Calculated properties

WVTe4 [P-6m2] by rVV10 (remark: without LO-TO splitting) => highest optical phonon frequency at Γ 278 cm⁻¹
antimony tribromide (SbBr₃) [P1̄] by SevenNet-l3i5+D3(BJ) (machine-learned potential) (remark: without LO-TO splitting) => highest optical phonon frequency at Γ 175 cm⁻¹